{"formula": "hydroxylated (101) face of α-cristobalite SiO2 with 4.9 OH nm⁻² present as single silanols", "case": "band of the O-H stretch of OH bonded to La (one mode per cell) at the reacting site before the step La-O-H* + HfCl4 → La-O-HfCl3* + HCl (earlier: LaCp3 binds at O-H and loses Cp as CpH, then H2O replaces the grafted group's Cp with OH, releasing CpH (twice)), cell area 1.6 nm²", "xc": "GGA-PBEsol", "remark": "not checked against measurements; other bonds also changed, which the equation doesn't show; rough, from few k-points", "per-cell infrared absorption intensity summed over x and y in the surface plane [km/mol]": 0.9}
{"formula": "F-terminated amorphous HfO2 (6.7 F nm⁻²)", "case": "W atom (bonded to 6 F, and to O of the surface) of intact adsorbed WF6, coverage = 0.84/nm2", "xc": "r²SCAN ΔSCF on r²SCAN+rVV10 geometries", "remark": "its lab check passed, but had no case like this; one small patch, and a learned potential made the glass; the surface is metastable, as it has a lower form; its calibration, in a metal, may not carry over; a bond of the surface opens; less sure, as electrons probably drifted into a level that the hole pulls down; functionals disagree widely; less sure for a transition metal in a compound", "W 4f7/2 core-level binding energy (CLBE, from the surface's pre-adsorption vacuum level, aligned to one measured peak) [eV]": 42.84}